Formula	Symmetry	Theory	Formation energy from the elements [eV atom⁻¹]
hexagonal MoPt3	P6_3/mmc, #194	r²SCAN+rVV10	-0.25